Relaxed structures from a DFT study of N on C's site at the C core of the basal 90° Shockley partial in SiC (P63mc)

They can include metastable forms and reference structures, such as a clean host or a free molecule. Learned potentials proposed many of the starting structures, and made any amorphous part.

The defect in the dipole's cell (C447NSi448, net moment 1 μB), relaxed in r2SCAN:
896
Lattice="19.5304 -20.1947 -1.4829 17.7455 20.1947 1.5496 0 0 12.3107" pbc="T T T"
C 7.02 -2.981 -0.085
Si 5.337 -2.254 -0.102
C 19.108 -17.969 -0.027
Si 20.903 -17.345 -0.03
C 20.987 -15.45 -0.007
C 15.692 -15.423 -0.006
Si 17.463 -14.802 -0.003
Si 22.777 -14.825 -0.002
C 17.501 -12.907 0.016
C 22.816 -12.92 0.023
Si 15.736 -12.278 0.018
Si 21.042 -12.285 0.022
Si 26.389 -12.31 0.045
C 10.429 -10.415 0.026
C 15.736 -10.395 0.035
C 21.052 -10.39 0.039
Si 13.963 -9.783 0.035
Si 19.273 -9.76 0.041
Si 24.62 -9.743 0.048
C 8.651 -7.947 0.006
Si 10.421 -7.363 0.038
C 31.815 -5.316 0.032
Si 6.934 -4.855 -0.032
Si 28.181 -4.562 0.04
C 33.743 -2.811 0.002
C 28.17 -2.593 0.014
Si 31.971 -2.145 -0.007
C 26.4 -10.394 0.051
C 13.94 -7.897 0.052
C 19.249 -7.863 0.059
C 24.616 -7.828 0.061
C 29.973 -7.822 0.052
Si 15.699 -7.264 0.06
Si 21.023 -7.229 0.063
Si 26.4 -7.17 0.062
C 10.417 -5.494 0.062
C 15.643 -5.376 0.083
C 20.965 -5.338 0.081
C 26.383 -5.252 0.074
Si 12.138 -4.852 0.083
Si 17.395 -4.728 0.086
Si 22.738 -4.689 0.085
N 12.073 -2.937 0.13
C 17.27 -2.835 0.107
C 22.614 -2.798 0.108
Si 15.488 -2.211 0.12
Si 20.791 -2.184 0.106
Si 26.217 -2.062 0.112
C 15.251 -0.333 0.146
C 20.563 -0.303 0.12
Si 18.766 0.324 0.117
Si 10.307 -2.406 0.155
C 25.812 -0.22 0.237
Si 13.433 0.281 0.195
Si 24.035 0.365 0.158
C 9.915 -0.577 0.444
C 8.323 -0.566 1.092
C 4.445 -2.876 1.448
Si 7.896 -2.394 1.439
C 2.938 -0.318 1.416
C 29.642 -0.189 1.375
Si 4.761 0.294 1.367
C 4.941 2.184 1.431
Si 6.776 2.771 1.439
Si 18.246 -17.333 1.515
C 23.659 -15.47 1.533
C 18.331 -15.44 1.533
Si 14.833 -14.779 1.536
Si 20.111 -14.812 1.535
Si 7.766 -7.355 1.54
C 7.783 -5.495 1.521
C 31.005 -2.757 1.542
Si 2.717 -2.214 1.454
Si 34.673 -2.184 1.535
Si 29.211 -2.036 1.521
C 34.891 -0.291 1.507
Si 36.688 0.333 1.511
Si 31.418 0.384 1.464
C 31.591 2.276 1.515
Si 33.361 2.88 1.524
Si 28.165 3.012 1.535
C 6.821 4.677 1.494
C 28.179 4.868 1.55
Si 29.947 5.446 1.548
Si 10.429 10.444 1.544
C 15.801 12.309 1.532
C 21.101 12.283 1.534
Si 17.584 12.932 1.529
Si 22.871 12.884 1.535
Si 12.242 12.979 1.531
C 17.647 14.824 1.509
C 22.912 14.763 1.512
Si 14.101 15.488 1.508
Si 19.436 15.452 1.503
C 19.561 17.349 1.473
Si 17.815 17.996 1.476
C 14.858 -12.893 1.554
C 20.153 -12.912 1.557
C 25.489 -12.944 1.577
Si 13.091 -12.276 1.556
Si 18.384 -12.283 1.558
Si 23.713 -12.292 1.567
C 13.087 -10.404 1.57
C 18.389 -10.393 1.576
C 23.726 -10.387 1.582
Si 11.312 -9.812 1.568
Si 16.614 -9.767 1.578
Si 21.943 -9.752 1.582
Si 27.291 -9.741 1.593
C 11.301 -7.943 1.577
C 16.587 -7.874 1.596
C 21.927 -7.849 1.599
C 27.296 -7.815 1.598
Si 13.051 -7.303 1.59
Si 18.354 -7.244 1.6
Si 23.708 -7.205 1.602
Si 29.08 -7.162 1.59
C 13.013 -5.406 1.613
C 18.292 -5.355 1.62
C 23.663 -5.308 1.619
C 29.094 -5.231 1.58
Si 9.54 -4.925 1.609
Si 14.758 -4.757 1.624
Si 20.054 -4.712 1.624
Si 30.926 -4.654 1.569
Si 25.446 -4.638 1.621
C 14.63 -2.861 1.641
C 19.927 -2.82 1.643
C 25.345 -2.744 1.649
Si 18.125 -2.199 1.647
C 10.508 2.082 1.646
C 15.934 2.201 1.644
C 21.243 2.23 1.633
C 26.429 2.388 1.624
Si 12.301 2.771 1.644
Si 17.701 2.838 1.633
Si 22.987 2.873 1.63
C 12.235 4.67 1.602
C 17.612 4.726 1.606
C 22.918 4.76 1.603
Si 8.626 5.291 1.56
Si 14.02 5.333 1.601
Si 19.379 5.364 1.601
Si 24.665 5.425 1.592
C 8.637 7.221 1.554
C 13.991 7.239 1.577
C 19.337 7.257 1.58
C 24.642 7.3 1.577
C 29.954 7.32 1.564
Si 12.204 7.867 1.569
Si 17.558 7.879 1.576
Si 22.869 7.891 1.577
Si 28.179 7.916 1.567
C 12.206 9.779 1.551
C 17.55 9.77 1.556
C 22.856 9.766 1.561
Si 15.776 10.408 1.551
Si 21.088 10.395 1.555
Si 26.397 10.377 1.566
C 9.582 -3.092 1.659
Si 12.874 -2.254 1.699
Si 23.484 -2.151 1.65
C 12.57 -0.396 1.749
C 17.911 -0.316 1.659
C 23.198 -0.278 1.687
Si 16.107 0.312 1.676
Si 21.411 0.338 1.661
Si 26.631 0.53 1.813
Si 10.698 0.191 1.893
Si 7.492 0.209 2.751
C 5.627 -0.361 2.876
Si 28.819 0.541 2.884
Si 20.903 -17.345 3.048
Si 6.935 -4.856 3.047
C 7.024 -2.981 2.99
Si 5.339 -2.255 2.974
C 32.252 -0.261 3.012
Si 2.077 0.322 2.964
Si 34.041 0.348 3.042
C 7.687 2.104 2.967
C 2.245 2.213 2.986
Si 4.056 2.828 2.979
Si 5.93 5.336 3.034
C 14.979 14.841 3.05
C 20.292 14.807 3.046
Si 22.071 15.421 3.042
Si 16.78 15.466 3.044
C 16.902 17.363 3.02
C 19.108 -17.969 3.051
C 20.987 -15.45 3.07
C 15.692 -15.423 3.072
Si 17.463 -14.802 3.075
Si 22.777 -14.825 3.076
C 17.5 -12.906 3.094
C 22.816 -12.92 3.101
Si 15.736 -12.278 3.096
Si 21.042 -12.285 3.1
Si 26.389 -12.31 3.123
C 10.429 -10.416 3.103
C 15.735 -10.394 3.112
C 21.052 -10.39 3.117
C 26.4 -10.394 3.128
Si 13.962 -9.781 3.112
Si 19.273 -9.76 3.119
Si 24.62 -9.743 3.125
C 8.647 -7.954 3.084
C 13.938 -7.894 3.127
C 19.249 -7.862 3.136
C 24.616 -7.828 3.138
C 29.973 -7.822 3.13
Si 10.417 -7.365 3.119
Si 15.697 -7.261 3.137
Si 21.023 -7.229 3.14
Si 26.4 -7.17 3.14
C 10.411 -5.511 3.141
C 31.815 -5.316 3.11
Si 28.181 -4.562 3.118
C 33.743 -2.811 3.08
C 28.17 -2.592 3.092
Si 31.971 -2.145 3.07
C 34.211 2.24 3.061
C 29.01 2.398 3.057
Si 9.542 2.696 3.139
Si 30.765 2.938 3.06
C 9.528 4.626 3.117
C 14.932 4.707 3.145
C 20.272 4.737 3.144
C 25.544 4.829 3.132
C 30.814 4.817 3.083
Si 11.32 5.299 3.131
Si 16.709 5.353 3.14
Si 22.031 5.379 3.138
Si 27.301 5.46 3.097
C 11.31 7.22 3.109
C 16.669 7.251 3.118
C 21.994 7.267 3.119
C 27.294 7.326 3.104
Si 9.531 7.87 3.094
Si 14.884 7.874 3.113
Si 20.219 7.882 3.116
Si 25.519 7.907 3.112
C 9.537 9.791 3.083
C 14.882 9.772 3.093
C 20.207 9.767 3.097
C 25.511 9.773 3.105
Si 13.104 10.419 3.087
Si 18.438 10.403 3.092
Si 23.737 10.382 3.098
C 13.127 12.329 3.072
C 18.459 12.299 3.071
C 23.74 12.258 3.079
Si 14.92 12.946 3.068
Si 20.234 12.917 3.069
C 15.64 -5.374 3.159
C 20.965 -5.338 3.159
C 26.383 -5.252 3.151
Si 12.133 -4.827 3.168
Si 17.392 -4.728 3.162
Si 22.737 -4.689 3.163
C 12.079 -2.94 3.195
C 17.265 -2.836 3.18
C 22.613 -2.798 3.186
Si 10.318 -2.404 3.24
Si 15.476 -2.217 3.198
Si 20.79 -2.184 3.184
Si 26.216 -2.062 3.19
C 15.247 -0.337 3.222
C 20.562 -0.303 3.198
Si 18.765 0.323 3.195
Si 24.035 0.365 3.236
C 13.24 2.162 3.191
C 18.6 2.215 3.175
C 23.861 2.259 3.173
Si 15.018 2.817 3.178
Si 20.356 2.851 3.169
Si 25.571 2.961 3.161
C 25.812 -0.22 3.315
Si 13.426 0.273 3.273
C 9.898 -0.575 3.526
C 8.312 -0.56 4.177
Si 4.761 0.294 4.445
C 4.446 -2.876 4.525
Si 7.891 -2.392 4.521
Si 2.718 -2.214 4.53
C 2.938 -0.318 4.493
C 29.642 -0.189 4.452
Si 31.418 0.384 4.541
C 4.941 2.184 4.509
Si 6.777 2.77 4.516
C 19.561 17.349 4.55
C 18.015 19.892 4.53
Si 18.246 -17.333 4.592
C 23.659 -15.47 4.61
C 18.331 -15.44 4.61
Si 14.833 -14.779 4.614
Si 20.111 -14.812 4.613
C 14.858 -12.893 4.632
C 20.153 -12.912 4.634
Si 13.091 -12.276 4.633
Si 18.384 -12.283 4.636
Si 23.713 -12.292 4.645
C 13.088 -10.404 4.647
Si 11.312 -9.812 4.646
Si 7.765 -7.356 4.617
C 7.78 -5.497 4.6
Si 30.926 -4.654 4.647
C 31.005 -2.757 4.62
Si 34.674 -2.184 4.613
Si 29.211 -2.036 4.599
C 34.891 -0.291 4.584
Si 36.688 0.333 4.588
C 31.591 2.276 4.593
Si 33.361 2.88 4.602
Si 28.165 3.012 4.613
C 6.821 4.677 4.571
C 28.179 4.868 4.627
Si 8.626 5.291 4.638
Si 29.948 5.446 4.626
C 8.637 7.221 4.632
C 29.954 7.32 4.642
Si 12.204 7.867 4.646
Si 28.179 7.915 4.644
C 12.206 9.779 4.628
C 17.55 9.77 4.634
C 22.856 9.765 4.639
Si 10.429 10.444 4.621
Si 15.776 10.408 4.629
Si 21.088 10.395 4.633
Si 26.396 10.374 4.644
C 15.801 12.309 4.61
C 21.101 12.283 4.612
Si 17.584 12.932 4.607
Si 22.871 12.884 4.613
Si 12.242 12.979 4.608
C 17.648 14.824 4.586
C 22.912 14.763 4.589
Si 14.101 15.488 4.586
Si 19.436 15.452 4.58
Si 17.815 17.996 4.553
C 25.489 -12.944 4.654
C 18.388 -10.393 4.654
C 23.726 -10.387 4.66
Si 16.614 -9.766 4.655
Si 21.943 -9.752 4.66
Si 27.292 -9.741 4.671
C 11.301 -7.947 4.656
C 16.586 -7.874 4.673
C 21.927 -7.849 4.676
C 27.296 -7.815 4.676
Si 13.052 -7.303 4.671
Si 18.352 -7.243 4.678
Si 23.707 -7.205 4.68
Si 29.08 -7.162 4.668
C 13.017 -5.425 4.696
C 18.29 -5.354 4.698
C 23.663 -5.308 4.697
C 29.094 -5.231 4.658
Si 9.539 -4.922 4.683
Si 14.752 -4.755 4.705
Si 20.053 -4.712 4.701
Si 25.445 -4.638 4.699
C 9.56 -3.09 4.743
C 14.646 -2.861 4.733
C 19.924 -2.82 4.719
C 25.345 -2.744 4.727
Si 18.12 -2.2 4.723
Si 23.483 -2.151 4.728
C 17.909 -0.317 4.736
Si 21.41 0.338 4.739
C 10.507 2.083 4.724
C 15.932 2.2 4.722
C 21.243 2.23 4.711
C 26.429 2.388 4.701
Si 12.301 2.769 4.722
Si 17.699 2.837 4.71
Si 22.987 2.873 4.708
C 12.236 4.669 4.679
C 17.611 4.725 4.684
C 22.918 4.76 4.68
Si 14.02 5.332 4.678
Si 19.379 5.364 4.679
Si 24.665 5.425 4.669
C 13.991 7.238 4.655
C 19.337 7.257 4.658
C 24.642 7.299 4.654
Si 17.558 7.879 4.654
Si 22.869 7.89 4.654
Si 12.869 -2.26 4.759
C 12.573 -0.382 4.837
C 23.198 -0.278 4.765
Si 16.103 0.309 4.754
Si 26.631 0.53 4.89
Si 10.701 0.188 4.968
Si 7.49 0.21 5.828
C 5.625 -0.36 5.955
Si 2.077 0.321 6.042
Si 28.819 0.541 5.961
C 7.686 2.105 6.045
C 19.108 -17.969 6.128
Si 20.903 -17.345 6.125
C 20.987 -15.45 6.148
C 15.692 -15.423 6.149
Si 6.933 -4.855 6.123
C 7.016 -2.981 6.072
Si 5.336 -2.254 6.053
Si 31.971 -2.145 6.148
C 32.252 -0.261 6.09
Si 34.042 0.349 6.12
C 2.245 2.213 6.064
C 34.211 2.24 6.139
C 29.01 2.398 6.135
Si 4.056 2.828 6.057
Si 30.765 2.938 6.138
Si 5.93 5.335 6.112
C 13.128 12.329 6.149
C 18.458 12.299 6.149
Si 14.92 12.946 6.146
Si 20.234 12.917 6.147
C 14.979 14.841 6.127
C 20.292 14.807 6.124
Si 22.071 15.421 6.12
Si 16.78 15.466 6.122
C 16.903 17.363 6.098
Si 17.463 -14.802 6.153
Si 22.777 -14.825 6.153
C 17.501 -12.907 6.172
C 22.816 -12.92 6.178
Si 15.737 -12.278 6.174
Si 21.042 -12.285 6.177
Si 26.389 -12.31 6.201
C 10.428 -10.417 6.181
C 15.736 -10.395 6.19
C 21.052 -10.389 6.195
C 26.399 -10.394 6.206
Si 13.963 -9.783 6.191
Si 19.273 -9.76 6.196
Si 24.62 -9.743 6.203
C 8.647 -7.954 6.161
C 13.94 -7.9 6.207
C 19.248 -7.862 6.214
C 24.616 -7.828 6.216
C 29.973 -7.822 6.208
Si 10.418 -7.363 6.194
Si 15.696 -7.261 6.215
Si 21.022 -7.228 6.218
Si 26.4 -7.17 6.218
C 10.412 -5.511 6.217
C 15.641 -5.375 6.238
C 20.964 -5.338 6.236
C 26.383 -5.252 6.229
C 31.815 -5.316 6.188
Si 12.136 -4.824 6.239
Si 17.391 -4.728 6.241
Si 22.736 -4.689 6.241
Si 28.181 -4.562 6.195
C 33.743 -2.811 6.157
C 28.17 -2.592 6.169
Si 9.541 2.696 6.215
Si 20.355 2.85 6.246
Si 25.571 2.961 6.239
C 9.528 4.626 6.195
C 14.933 4.708 6.223
C 20.272 4.737 6.221
C 25.544 4.829 6.209
C 30.814 4.817 6.161
Si 11.32 5.298 6.209
Si 16.709 5.353 6.218
Si 22.031 5.379 6.216
Si 27.301 5.46 6.175
C 11.31 7.219 6.187
C 16.669 7.251 6.196
C 21.994 7.267 6.196
C 27.294 7.325 6.182
Si 9.531 7.869 6.172
Si 14.884 7.874 6.191
Si 20.219 7.881 6.193
Si 25.519 7.906 6.19
C 9.537 9.79 6.161
C 14.882 9.772 6.171
C 20.207 9.767 6.175
C 25.51 9.771 6.184
Si 13.105 10.419 6.165
Si 18.438 10.403 6.169
Si 23.737 10.382 6.176
C 23.739 12.257 6.157
C 12.082 -2.938 6.286
C 17.27 -2.835 6.263
C 22.612 -2.798 6.263
Si 10.32 -2.407 6.311
Si 15.48 -2.219 6.275
Si 20.788 -2.185 6.261
Si 26.216 -2.062 6.267
C 15.248 -0.336 6.302
C 20.561 -0.303 6.276
Si 13.426 0.278 6.349
Si 18.763 0.322 6.273
Si 24.035 0.365 6.313
C 13.241 2.167 6.274
C 18.599 2.214 6.252
C 23.861 2.259 6.251
Si 15.017 2.818 6.257
C 25.812 -0.22 6.392
C 9.898 -0.576 6.604
C 8.312 -0.559 7.255
C 29.643 -0.189 7.53
Si 4.761 0.294 7.523
C 4.445 -2.876 7.606
Si 7.891 -2.391 7.596
Si 2.718 -2.214 7.61
C 2.938 -0.318 7.572
Si 31.418 0.384 7.619
C 4.941 2.184 7.587
Si 6.777 2.771 7.594
C 6.821 4.677 7.649
C 19.563 17.349 7.628
Si 17.816 17.996 7.631
C 18.015 19.892 7.608
Si 18.246 -17.333 7.67
C 23.659 -15.47 7.688
C 18.331 -15.44 7.688
Si 14.833 -14.779 7.692
Si 20.111 -14.812 7.691
C 14.858 -12.893 7.709
C 20.153 -12.912 7.712
C 25.489 -12.943 7.732
Si 13.091 -12.276 7.711
Si 18.384 -12.283 7.714
Si 23.713 -12.292 7.723
C 13.088 -10.405 7.726
C 18.388 -10.393 7.731
C 23.726 -10.387 7.738
Si 11.312 -9.812 7.723
Si 16.614 -9.766 7.733
Si 21.943 -9.752 7.737
Si 27.291 -9.741 7.748
C 11.301 -7.946 7.733
Si 7.765 -7.355 7.693
Si 13.052 -7.303 7.747
Si 29.08 -7.162 7.746
C 7.78 -5.496 7.677
C 29.094 -5.231 7.735
Si 30.926 -4.654 7.724
C 31.005 -2.757 7.698
Si 34.674 -2.184 7.69
Si 29.211 -2.036 7.676
C 34.891 -0.291 7.662
Si 36.689 0.333 7.666
C 31.591 2.276 7.671
Si 33.361 2.88 7.68
Si 28.165 3.012 7.691
C 28.179 4.868 7.705
Si 8.626 5.291 7.715
Si 24.665 5.425 7.747
Si 29.948 5.446 7.704
C 8.637 7.221 7.71
C 13.991 7.238 7.732
C 19.337 7.257 7.735
C 24.642 7.299 7.732
C 29.955 7.32 7.72
Si 12.204 7.867 7.724
Si 17.558 7.879 7.731
Si 22.869 7.89 7.732
Si 28.179 7.915 7.722
C 12.206 9.779 7.706
C 17.55 9.77 7.712
C 22.856 9.765 7.717
Si 10.429 10.444 7.699
Si 15.776 10.408 7.706
Si 21.088 10.394 7.711
Si 26.396 10.374 7.722
C 15.801 12.309 7.687
C 21.1 12.282 7.69
Si 17.585 12.932 7.684
Si 22.87 12.884 7.691
Si 12.242 12.979 7.686
C 17.648 14.824 7.664
C 22.91 14.762 7.667
Si 14.101 15.488 7.663
Si 19.437 15.452 7.658
C 16.586 -7.874 7.752
C 21.927 -7.849 7.754
C 27.296 -7.815 7.754
Si 18.352 -7.243 7.756
Si 23.707 -7.205 7.758
C 13.017 -5.425 7.774
C 18.29 -5.354 7.777
C 23.663 -5.308 7.774
Si 9.54 -4.921 7.755
Si 14.752 -4.755 7.781
Si 20.053 -4.712 7.78
Si 25.445 -4.638 7.776
C 9.56 -3.089 7.821
C 14.646 -2.861 7.815
C 19.924 -2.82 7.8
C 25.345 -2.744 7.804
Si 12.869 -2.26 7.834
Si 18.12 -2.201 7.804
Si 23.483 -2.151 7.805
C 17.909 -0.317 7.816
C 23.198 -0.278 7.842
Si 16.102 0.308 7.831
Si 21.41 0.337 7.816
C 10.508 2.084 7.802
C 15.932 2.199 7.801
C 21.243 2.23 7.788
C 26.429 2.388 7.779
Si 12.301 2.769 7.801
Si 17.699 2.837 7.788
Si 22.987 2.873 7.785
C 12.236 4.669 7.758
C 17.611 4.725 7.761
C 22.918 4.76 7.758
Si 14.02 5.332 7.756
Si 19.379 5.364 7.756
C 12.572 -0.383 7.918
Si 10.701 0.19 8.041
Si 26.631 0.53 7.968
Si 7.491 0.209 8.903
C 5.625 -0.36 9.033
Si 28.819 0.541 9.039
Si 5.338 -2.254 9.133
Si 2.077 0.322 9.12
C 7.686 2.105 9.124
C 2.245 2.213 9.142
Si 4.056 2.828 9.134
C 19.108 -17.969 9.206
Si 20.903 -17.345 9.203
C 20.987 -15.45 9.226
C 15.692 -15.423 9.227
Si 17.463 -14.802 9.23
Si 22.777 -14.825 9.231
C 17.5 -12.906 9.249
C 8.648 -7.953 9.238
Si 6.935 -4.855 9.2
C 7.022 -2.98 9.153
C 33.743 -2.811 9.235
C 28.17 -2.592 9.247
Si 31.971 -2.145 9.226
C 32.252 -0.261 9.168
Si 34.042 0.349 9.198
C 34.211 2.24 9.216
C 29.01 2.398 9.213
Si 30.765 2.938 9.215
C 30.814 4.817 9.238
Si 5.93 5.336 9.19
Si 9.53 7.87 9.249
C 9.537 9.791 9.238
C 14.882 9.772 9.249
Si 13.105 10.419 9.243
Si 18.438 10.403 9.247
C 13.128 12.329 9.227
C 18.458 12.299 9.227
C 23.739 12.258 9.235
Si 14.92 12.946 9.223
Si 20.234 12.917 9.225
C 14.979 14.841 9.205
C 20.292 14.807 9.202
Si 22.071 15.421 9.198
Si 16.78 15.466 9.2
C 16.903 17.363 9.176
C 22.816 -12.92 9.256
Si 15.736 -12.278 9.251
Si 21.042 -12.285 9.255
Si 26.389 -12.31 9.278
C 10.428 -10.416 9.259
C 15.735 -10.394 9.268
C 21.052 -10.39 9.273
C 26.399 -10.394 9.284
Si 13.962 -9.782 9.269
Si 19.273 -9.76 9.274
Si 24.62 -9.743 9.28
C 13.939 -7.895 9.287
C 19.249 -7.862 9.292
C 24.616 -7.828 9.294
C 29.973 -7.822 9.285
Si 10.418 -7.364 9.269
Si 15.697 -7.261 9.293
Si 21.023 -7.229 9.296
Si 26.4 -7.17 9.295
C 10.412 -5.51 9.294
C 15.64 -5.374 9.318
C 20.965 -5.338 9.314
C 26.383 -5.252 9.307
C 31.815 -5.316 9.265
Si 12.134 -4.826 9.31
Si 17.392 -4.728 9.32
Si 22.737 -4.689 9.318
Si 28.181 -4.562 9.273
C 17.265 -2.836 9.346
C 22.613 -2.798 9.341
Si 20.79 -2.184 9.339
Si 26.216 -2.062 9.345
C 18.6 2.215 9.33
C 23.861 2.259 9.328
Si 9.541 2.696 9.292
Si 15.018 2.817 9.335
Si 20.356 2.851 9.324
Si 25.571 2.961 9.316
C 9.528 4.626 9.273
C 14.932 4.707 9.301
C 20.272 4.737 9.299
C 25.544 4.829 9.287
Si 11.32 5.299 9.287
Si 16.709 5.353 9.296
Si 22.031 5.379 9.294
Si 27.301 5.46 9.252
C 11.31 7.22 9.265
C 16.669 7.251 9.273
C 21.994 7.267 9.274
C 27.294 7.325 9.26
Si 14.884 7.874 9.268
Si 20.219 7.882 9.271
Si 25.519 7.907 9.268
C 20.207 9.767 9.253
C 25.511 9.771 9.261
Si 23.737 10.382 9.253
C 12.079 -2.939 9.377
Si 10.318 -2.401 9.379
Si 15.475 -2.219 9.354
C 15.246 -0.338 9.383
C 20.562 -0.303 9.353
Si 13.425 0.272 9.426
Si 18.765 0.323 9.35
Si 24.035 0.365 9.391
C 13.24 2.161 9.357
C 25.812 -0.22 9.47
C 9.899 -0.573 9.679
C 8.314 -0.557 10.333
C 2.938 -0.318 10.65
C 29.643 -0.189 10.608
Si 4.761 0.294 10.601
Si 18.246 -17.333 10.748
C 4.444 -2.876 10.683
Si 7.896 -2.388 10.678
Si 2.717 -2.214 10.687
C 34.891 -0.291 10.74
Si 36.688 0.333 10.744
Si 31.418 0.384 10.697
C 4.941 2.184 10.665
C 31.591 2.276 10.748
Si 6.776 2.771 10.671
C 6.821 4.677 10.727
C 17.648 14.824 10.742
C 22.911 14.763 10.746
Si 14.101 15.488 10.741
Si 19.436 15.452 10.736
C 19.561 17.349 10.706
Si 17.815 17.996 10.709
C 18.015 19.892 10.686
C 23.659 -15.47 10.766
C 18.331 -15.44 10.766
Si 14.833 -14.779 10.769
Si 20.111 -14.812 10.768
C 14.858 -12.893 10.787
C 20.153 -12.912 10.79
C 25.489 -12.943 10.81
Si 13.091 -12.276 10.789
Si 18.384 -12.283 10.791
Si 23.713 -12.292 10.8
C 13.088 -10.404 10.804
C 18.389 -10.393 10.809
C 23.726 -10.387 10.815
Si 11.312 -9.812 10.8
Si 16.614 -9.767 10.81
Si 21.943 -9.752 10.815
Si 27.291 -9.741 10.826
C 11.301 -7.943 10.811
C 16.587 -7.875 10.829
C 21.927 -7.849 10.832
C 27.296 -7.815 10.831
Si 7.766 -7.354 10.77
Si 13.052 -7.304 10.828
Si 18.354 -7.244 10.834
Si 23.708 -7.205 10.835
Si 29.08 -7.162 10.823
C 7.784 -5.493 10.755
C 29.094 -5.231 10.813
Si 9.541 -4.921 10.828
Si 30.926 -4.654 10.802
C 31.005 -2.757 10.775
Si 34.674 -2.184 10.768
Si 29.211 -2.036 10.754
Si 33.361 2.88 10.757
Si 28.165 3.012 10.768
C 12.236 4.67 10.836
C 17.612 4.726 10.839
C 22.919 4.76 10.836
C 28.179 4.868 10.783
Si 8.626 5.291 10.793
Si 14.02 5.333 10.833
Si 19.379 5.364 10.834
Si 24.665 5.425 10.825
Si 29.948 5.446 10.781
C 8.637 7.221 10.787
C 13.991 7.239 10.81
C 19.337 7.257 10.813
C 24.642 7.3 10.81
C 29.954 7.32 10.797
Si 12.204 7.867 10.802
Si 17.558 7.879 10.809
Si 22.869 7.891 10.81
Si 28.179 7.915 10.8
C 12.206 9.779 10.784
C 17.55 9.77 10.789
C 22.856 9.765 10.795
Si 10.429 10.444 10.777
Si 15.776 10.408 10.784
Si 21.088 10.395 10.788
Si 26.396 10.375 10.799
C 15.801 12.309 10.765
C 21.101 12.283 10.768
Si 17.584 12.932 10.762
Si 22.871 12.884 10.768
Si 12.242 12.979 10.764
C 13.014 -5.408 10.857
C 18.292 -5.355 10.854
C 23.663 -5.308 10.852
Si 14.758 -4.758 10.861
Si 20.054 -4.712 10.857
Si 25.446 -4.638 10.854
C 9.583 -3.085 10.905
C 14.63 -2.863 10.907
C 19.927 -2.82 10.876
C 25.345 -2.744 10.882
Si 12.871 -2.259 10.897
Si 18.125 -2.199 10.88
Si 23.484 -2.151 10.883
C 17.911 -0.316 10.892
C 23.198 -0.278 10.92
Si 16.107 0.312 10.908
Si 21.411 0.338 10.894
C 10.509 2.083 10.881
C 15.935 2.201 10.878
C 21.243 2.23 10.866
C 26.429 2.388 10.857
Si 12.301 2.772 10.879
Si 17.701 2.838 10.865
Si 22.987 2.873 10.863
C 12.565 -0.404 11.012
Si 26.631 0.53 11.046
Si 10.698 0.191 11.118
Si 7.492 0.21 11.981
C 5.627 -0.361 12.111
Si 28.819 0.541 12.117
C 32.252 -0.261 12.245
Si 2.077 0.322 12.197
C 7.686 2.105 12.201
C 2.245 2.213 12.219
Si 4.056 2.828 12.212
Si 34.041 0.348 12.275
C 34.211 2.24 12.294
C 29.01 2.398 12.29
Si 30.765 2.938 12.293
C 30.814 4.817 12.316
Si 5.93 5.336 12.267
Si 27.301 5.46 12.33
C 11.31 7.22 12.342
C 27.294 7.326 12.337
Si 9.53 7.87 12.327
Si 14.884 7.874 12.346
Si 20.219 7.882 12.349
Si 25.519 7.907 12.346
C 9.537 9.791 12.316
C 14.882 9.772 12.326
C 20.207 9.767 12.33
C 25.511 9.773 12.34
Si 13.104 10.419 12.32
Si 18.438 10.403 12.325
Si 23.737 10.383 12.331
C 13.127 12.329 12.305
C 18.459 12.299 12.304
C 23.741 12.259 12.313
Si 14.92 12.946 12.301
Si 20.234 12.917 12.302
C 14.979 14.841 12.283
C 20.292 14.807 12.28
Si 22.071 15.421 12.275
Si 16.78 15.466 12.277
C 16.902 17.363 12.254
C 13.242 2.165 12.428
C 18.6 2.215 12.408
C 23.861 2.259 12.406
Si 9.541 2.697 12.371
Si 15.02 2.82 12.412
Si 20.356 2.851 12.401
Si 25.571 2.961 12.394
C 9.528 4.626 12.35
C 14.933 4.708 12.378
C 20.273 4.738 12.377
C 25.544 4.829 12.365
Si 11.319 5.299 12.364
Si 16.709 5.354 12.373
Si 22.031 5.379 12.371
C 16.669 7.251 12.351
C 21.994 7.267 12.352
C 18.015 19.892 13.764
